Computed values

Formula & Space group & System & Functional & Transition level above valence band (+1/0) [eV] & Transition level below conduction band (+1/0) [eV] \\
\hline
BiCa$_2$SrN & P4/mmm & O-for-N substitution & HSE06 & 0.83 & 0.00 \\